{"formula": "CoPt(11-20) surface", "sg": "R-3m", "case": "5.3 Å film", "xc": "r²SCAN", "net magnetization [μ_B/atom]": 1.20}
{"formula": "GeBi2Sb2Te7", "sg": "P3m1", "case": "tin atom occupying an antimony lattice site (site 2 of 2), 1 in 6", "xc": "LDA", "remark": "doubtful: it includes the strain energy of another functional's geometry", "substitutional energy [eV]": -0.11}
{"formula": "VWN2", "sg": "Imm2", "case": "neutral tungsten-site vacancy, 32-atom cell", "xc": "r²SCAN", "mean density of states in a window of roughly ±0.4 eV centred on EF [states/eV per atom]": 0.278}
{"formula": "YTaO4(001) surface", "sg": "P2_1", "case": "5.4 Å film", "xc": "PBE", "mean distance to the closest neighbouring atom [Å]": 2.034, "film thickness (nucleus to nucleus) [Å]": 4.338, "shortest nearest-neighbor distance [Å]": 1.963}
{"formula": "Ba2PbAs2(100) surface", "sg": "Cmc2_1", "case": "8.9 Å film", "xc": "PBEsol+D3", "electron affinity (EA) [eV]": 2.28}
{"formula": "FeTi2S4", "sg": "C2/m", "xc": "LDA", "mean density of states in a window of roughly ±0.2 eV centred on EF [states/eV per atom]": 0.525}
{"formula": "LaIrGe3(100) surface", "sg": "I4mm", "case": "8.8 Å film", "xc": "r²SCAN", "surface energy γ [J m-2]": 1.06}
{"formula": "MnI2", "sg": "P-3m1", "xc": "LDA", "remark": "not the ground state", "net magnetization [μ_B/atom]": 1.67}
{"formula": "rock-salt ZrC(001) surface", "case": "9.4 Å film", "xc": "PBE", "surface energy γ [J m-2]": 1.61, "experiment": "ZrC (Fm-3m): mean surface energy = 0.9 J/m²"}
{"formula": "CdZn2S3", "sg": "P3m1", "case": "neutral Cd vacancy, 24-atom cell, from the pure elements", "xc": "PBE", "energy of formation [eV]": 3.49}
{"formula": "hexagonal close-packed Ni(0001) surface", "case": "11.9 Å film", "xc": "PBE", "mean density of states in a window of roughly ±0.2 eV centred on EF [states/eV per atom]": 1.890, "spin polarization around the Fermi energy [%]": -82.30, "largest on-site spin moment [μB]": 0.721}
{"formula": "HfCoNiSi2", "sg": "I-4m2", "xc": "PET-OMat-S (machine-learned potential)", "single-crystal elastic constant C44 [GPa]": 96.47}
{"formula": "AlN", "xc": "PBE", "calculated VBM–CBM gap [eV]": 4.06, "experiment": "band gap = 6.2 eV (2H, 300 K)"}
{"formula": "reidite (ZrSiO4)", "case": "(001) surface plane, 10.5 Å film", "xc": "HSE06@PBE", "calculated VBM–CBM gap [eV]": 6.27, "experiment": "bulk ZrSiO4 (phase not stated): band gap = 6.5 eV"}
{"formula": "α-HAlO2(110) surface", "case": "5.5 Å film", "xc": "HSE06", "remark": "doubtful: the cells may differ in a second way, such as a distortion that only some of them made, so their differences needn't come from the stated change", "calculated minimum direct band gap [eV]": 5.097}
{"formula": "GeO2", "case": "slab cut parallel to the (100) plane, about 11 Å thick, with S for the outermost O", "xc": "PBEsol", "remark": "doubtful", "WF [eV]": 5.21}